non-polar orthorhombic HfO2 (space group Pbcn) co-doped with 3.12 cat.% Sc and 3.12 cat.% V, stress-free, one quasi-random Hf30ScVO64 cell by r2SCAN+rVV10 => effective number of nearest neighbors of O 2.9, mean bond length around O 2.065 angstrom